crystal & system & method & remark & harmonic wavenumber [cm-1] \\
\hline
amorphous SiO2 with 4.1 OH per nm² & band of the torsion of OH bonded to Si (mixed with the motion of the slab's own bonds; skeletal bend at Si bonded to four O; the lower in wavenumber of 2 such; one mode per cell) at the reacting site after the step O-H* + Hf(NEtMe)4 → O-Hf(NEtMe)3* + HNEtMe, 1.5 nm² cell & rev-vdW-DF2 & such values missed their lab check in r2SCAN+rVV10; one small patch, and a learned potential made the glass; the product may have lower forms; less sure, as it couples to atoms that were held & 788 \\